Computed values

According to ωB97X-D3(BJ), the transition state of the gas-phase reaction MoH2Cp2 + Si(CH3)(OSiH3)3 → MoH2(CH3)Cp + Si(OSiH3)3(cyclo[CHCHCHCHCH]) (singlet path, step 2 of 2; second reactant: a molecular model of a methyl; surface modeled: a low-k organosilicate) has a r(Mo–C) of the scissile bond of 2.05 Å, a Mayer bond index of the Mo-C bond that the reaction cleaves of 2.12, a r(Si–C) of the scissile bond of 3.23 Å, a Mayer bond index of the Si-C bond that the reaction cleaves of 0.00, a distance between the Mo and C atoms that become bonded in the reaction of 2.21 Å and a Mo–C Mayer BO (bond made in the reaction) of 1.06.
At the ωB97X-D3(BJ) level, the reactant complex of the gas-phase reaction Mo(MeCp)(CO)2(NO) + SiH(OSiH3)3 → MoH(CO)2(NO) + Si(OSiH3)3(cyclo[C(CH3)CHCHCHCH]) (singlet; second reactant: a molecular model of a hydride; surface modeled: silica) shows a r(Mo–C) of the scissile bond of 2.34 Å, a Mayer bond index of the Mo-C bond that the reaction cleaves of 1.81, a r(Si–H) of the scissile bond of 1.47 Å, a Mayer bond index of the Si-H bond that the reaction cleaves of 0.98, a distance between the Mo and H atoms that become bonded in the reaction of 4.01 Å and a Mo–H Mayer BO (bond made in the reaction) of 0.00.